In(101) bonded to VC(001) (rock salt structure); r²SCAN+rVV10; work of separation 1.25 J m-2; min(W_sep, 2γ_metal) 1.03 J m-2; wetting angle θ 0 deg; vertical distance across the interface 2.47 Å